Task: estimate the r2SCAN+D3(BJ)-ATM result for InGa2AlAs4 [R3m] (remark: doubtful: it includes the strain energy of another functional's geometry).
Answer: E$_{form}$ -0.4 eV per atom

Q: What does hybrid DFT (HSE06) give for Pb$_{3}$CdSnTe$_{5}$ [R3m] (remark: doubtful: it includes the strain energy of another functional's geometry)?
A: The E$_{form}$ is -0.4 eV per atom.

Q: What does SCAN give for Zr$_{4}$V$_{2}$C$_{3}$ [P31m]?
A: The E$_{form}$ is -0.5 eV per atom.

Q: What does DFT (PBEsol) give for HfZr$_{2}$CN$_{2}$ [Imm2]?
A: The E$_{form}$ is -1.6 eV per atom.